Simulation summary

Si0.5Ge0.5(100), with OH on each dimer's Si and H on its Ge, on alternate sides of the row, reaction OH* + aniline → NHPh* + H2O, 1.22 nm² cell, gas at 10 Pa by transition-state theory on r2SCAN+rVV10 (remark: not checked against measurements; one random arrangement of the alloy; with estimated vibrations) => Arrhenius activation energy of desorption of the gaseous product (250 °C) 0.58 eV, log10 of the prefactor of desorption of the gaseous product in s⁻¹ (250 °C) 16.4, log10 of the rate constant of desorption of the gaseous product in s⁻¹ (250 °C) 10.8
clean Si(111)-2×2 with adatoms, band of the antisymmetric Si-H stretch of SiH3 bonded to Si (2 modes per cell) at the reacting site after the step SiH4(g) → SiH3* + H* (at an adatom and the nearest rest atom (bare Si and bare Si)), 1.5 nm² surface cell by DFT (PBEsol) (remark: the product may have lower forms) => mean length of the stretching bonds 1.501 Å
In2O3 in the amorphous phase, In atom (bonded to 6 O; 2.95 Å from the defect) at interstitial H (charge +1; as a hydroxyl; nearest metals In at 2.5 Å, In at 2.6 Å, In at 2.9 Å, In at 3.1 Å and In at 3.3 Å) by HSE06 on r2SCAN geometries (remark: such values missed their lab check, which had only other elements; a learned potential made the glass; the structure isn't a minimum in HSE06) => quadrupole coupling C_Q of ¹¹⁵In -149 MHz
loss of one H atom from adsorbed CH3CH2CHC to the Ni/Si-terminated NiSi(111) surface, leaving CH3CHCHC* and H* by harmonic transition-state theory on RPBE//rev-vdW-DF2 => log10 of the forward rate constant in s⁻¹ (200 °C) 1.5, log10 of the forward rate constant in s⁻¹ (300 °C) 3.6, log10 of the forward rate constant in s⁻¹ (400 °C) 5.0, log10 of the backward rate constant in s⁻¹ (300 °C, per site at unit coverages) 4.5
an extra Ga atom in hydrogenated amorphous silicon nitride (SiN:H) with 20% H, charge 0, mean over cells' lowest sites by PBEsol on r2SCAN geometries (remark: not checked against measurements; the glass is a bond-switching model; the guest binds to a flaw of the glass in some cells) => solution energy (against bulk Ga) 1.63 eV, solution energy (against a free Ga atom) -1.43 eV
low-density amorphous structure of InGaZnO4 at 5.53 grams per cubic centimetre, O atom (bonded to 1 In, 1 Ga and 1 Zn; 3.63 Å from the defect) at an O vacancy holding one H (charge -1; as H on metal; the missing O was bonded to 1 In, 1 Ga and 2 Zn; nearest metals Zn at 1.9 Å, Ga at 1.9 Å, In at 2.3 Å, Zn at 2.4 Å and Ga at 3.5 Å) by r2SCAN meta-GGA (remark: such values missed their lab check; a learned potential made the glass; it may ionize in a larger cell; metals trap two of the electrons, and in HSE06 such forms are almost never as stable as charge +1) => quadrupole coupling C_Q of ¹⁷O 4.18 MHz, field-gradient asymmetry η 0.19
a stack of monoclinic ZrO2(010) between TiN(001) electrodes, interface 2 by r2SCAN meta-GGA (remark: one small model of the interface) => areal density of N-Zr bonds from electrode to oxide 5.5 per nm², mean length of N-Zr bonds from electrode to oxide 2.39 Å, areal density of Ti-O bonds from electrode to oxide 10.1 per nm², mean length of Ti-O bonds from electrode to oxide 2.11 Å
gaseous N2H4, name: hydrazine by ωB97X-D3(BJ) => zero-point energy 1.468 eV, lowest harmonic wavenumber 452 cm-1, highest harmonic wavenumber 3608 cm-1
Cl_O defect in a-In-Zn-O (In/Zn = 2/1), fourfold oxygen site, In–O bonds of 2.05, 2.10, 2.20 and 2.34 Å before substitution, εF at the CBM, ½Cl2 and ½O2 as references by HSE06 hybrid DFT (remark: a learned potential made the glass; not checked against measurements; one site in one model; includes a lasting rearrangement of the glass) => formation energy (charge +1) 0.89 eV, formation energy (charge -1) 4.10 eV
pseudomorphic osmium on tungsten (110) by DFT (PBEsol) (remark: the same calculation in r2SCAN+rVV10 missed its lab check on wetting; a layer relaxed to another structure in this method) => energy per atom to bury the first monolayer under the substrate's top layer 0.52 eV
surface reaction Ta(NH)Br3(a) → TaNBr3(a) + H(a) on the N termination of ε-TaN(10-11) by r2SCAN+rVV10//rev-vdW-DF2 (remark: this method puts whole depositions too far uphill) => reaction energy (each species adsorbed separately) -1.22 eV
originally adsorbate-free Ge(100) with buckled dimer rows in p(2×2) order, with 3.1 O nm⁻² added by adsorption, 1.28 nm² supercell by rev-vdW-DF2//r2SCAN+rVV10 (remark: a rebuilt layer, which a real surface needn't reach; r2SCAN+rVV10 missed its lab check on level shifts) => shift of the vacuum level from the unmodified surface (against the potential deep in the slab) 0.06 eV
elementary step CH3Cl* + * → CH3* + Cl* on tetragonal WSi2(112) with Si termination by rev-vdW-DF2 => C-Cl distance in the transition state (breaking bond) 2.29 Å, magnitude of the transition state's imaginary frequency (rigid slab) 322 cm-1, net Bader charge on the adsorbate in the transition state -0.35 e, zero-point correction to the forward barrier -0.07 eV
the reaction CCH2CH2CH(O)CHC* + O* → CCH2CHCH(O)CHC* + OH* on Ru(0001) by rev-vdW-DF2 (remark: this method missed its lab check) => activation barrier from the separately adsorbed reactants 2.23 eV
Si dangling bond backed by two O and one Si near the SiO2/Si(111) interface, 1.4 Å into the amorphous SiO2 from interface 1, total charge 0, reaction: Si• + NH3 → Si-NH2 + H by r2SCAN+rVV10 (remark: one path at one site in one model; the released atom ends up bonded, not free; an end point may not be fully relaxed; not checked against measurements) => energy of the initial state relative to the neutral dangling bond alone and NH3 in the gas -0.26 eV
amorphous InGaZnO_x (In/Ga/Zn molar ratio 1/3/6), O atom (bonded to 1 Ga and 3 Zn; 3.03 Å from the defect) at an O vacancy (charge +2; the missing O was bonded to 1 Ga and 3 Zn; nearest metals Zn at 2.0 Å, Zn at 2.5 Å, Zn at 2.7 Å, Ga at 2.8 Å and Ga at 3.1 Å) by HSE06 on r2SCAN geometries (remark: such values missed their lab check; a learned potential made the glass; includes a lasting rearrangement of the glass) => quadrupole coupling C_Q of ¹⁷O 2.75 MHz
amorphous SiO2 with 4.1 OH per nm², reaction O-H* + MoO2Cl2 → O-MoO2Cl* + HCl at a full inhibitor layer of aniline (bound by aniline + OH* → C6H6N* + H2O; 3.4 per nm²), 1.45 nm² cell, gas at 10 Pa by transition-state theory on r2SCAN+rVV10 (remark: not checked against measurements; one patch of a glass that a learned potential made; the slab has a lower form; with estimated vibrations) => log10 of the net rate per site in s⁻¹, ignoring competing reactions (250 °C) -11.4, log10 of the net rate per site in s⁻¹, ignoring competing reactions (400 °C) -8.9, log10 of the net rate per site in s⁻¹, ignoring competing reactions (550 °C) -7.3
an isolated pair of neutral Ru and Pd atoms, lowest electronic state found, relative to the separate atoms by scalar-relativistic r2SCAN (remark: not checked against measurements) => interaction energy (0.35 Å apart) 8101.7 eV, interaction energy (0.4 Å apart) 5554.9 eV, interaction energy (0.45 Å apart) 3946.6 eV, interaction energy (0.5 Å apart) 2902.0 eV, interaction energy (0.6 Å apart) 1656.4 eV, interaction energy (0.7 Å apart) 962.7 eV
Al-doped polar orthorhombic ZrO2 (Pca2₁) with Al on 6.25% of cation sites and charge-compensating vacancies on 1.56% of O sites, (111) epitaxial film, +1% biaxial strain, alloy modeled by one Zr30Al2O63 SQS by r2SCAN+rVV10 => effective coordination number of Al 5.0, mean bond length of Al 1.904 Å, effective coordination number of Zr 6.5, mean bond length of Zr 2.139 Å, effective coordination number of O 3.2, mean bond length of O 2.121 Å
monoclinic (P21/c) ZrO2 with Fe on 12.5% of the cation sites and compensating vacancies on 3.12% of the O sites, stress-free, one quasi-random Zr28Fe4O62 cell by HSE06 hybrid DFT (remark: not checked against measurements) => shortest edge of the pseudocubic cell 5.118 Å, middle edge of the pseudocubic cell 5.178 Å, longest edge of the pseudocubic cell 5.296 Å
HfO2 glass, reaction Hf-O + NH3 → Hf-NH2 + H-O of one molecule with one Hf-O bond, at one 1.92 Å bond picked for a low transition state and for a low product, with the attacked Hf bonded to 7 O, and the leaving O to 2 Hf at an angle of 113° to the bond, at the transition state by r2SCAN+rVV10 (remark: a learned potential made the glass; other bonds change too; the attacked bond doesn't fully break) => imaginary wavenumber with the rest of the glass held still 220 cm-1, distance from the attacked Hf to the leaving O 2.04 Å, distance from the attacked Hf to the molecule's N 2.70 Å, distance from the molecule's N to the transferred H 1.47 Å, distance from the leaving O to the transferred H 1.04 Å
SiHBr adsorbed on the Si-terminated TiSi(210) surface (b < c < a) by optB88-vdW//rev-vdW-DF2 (remark: the same calculation in rev-vdW-DF2 missed its lab check) => formation energy (against SiH4(g), HBr(g) and H2(g)) -1.69 eV
amorphous InGaZnO_x (In/Ga/Zn molar ratio 1/3/2), Zn atom (bonded to 4 O; 3.99 Å from the defect) at interstitial H (charge -1; as H on metal; nearest metals Zn at 1.6 Å, In at 2.1 Å, Ga at 2.4 Å, Ga at 3.1 Å and Ga at 3.2 Å) by r2SCAN meta-GGA (remark: such values missed their lab check; a learned potential made the glass; usually not the lowest form at this charge; includes a lasting rearrangement of the glass) => quadrupole coupling C_Q of ⁶⁷Zn -11.9 MHz, field-gradient asymmetry η 0.61
polar dissociation of an isolated TaClBr4 molecule to TaClBr3⁺ and Br⁻ by electron impact by B2GP-PLYP-D3(BJ)//ωB97X-D3(BJ) (remark: not checked against measurements) => thermochemical threshold energy at 0 K 6.61 eV